First-principles data

GePtSi (space group No. 216) was studied in r²SCAN, where its mass density equals 9.700 g cm⁻³, its nearest-neighbor distance averaged over all atoms equals 2.543 Å, its a equals 5.873 Å and its average distance from the Ge site to its 4 nearest neighbors equals 2.543 Å.
Within GGA-PBEsol, SiTeY2 (space group No. 141) is found to have a lowest optical phonon frequency at Γ (imaginary shown as negative) of 68.84 cm^-1.
CdNa2S3SiTe (space group No. 8) was studied in DFT-LDA, where its theoretical Eg (direct) equals 1.436 eV.
CoMnRuSn (space group No. 47) was studied in HSE, where its net magnetic moment μ equals 1.32 μ_B/atom.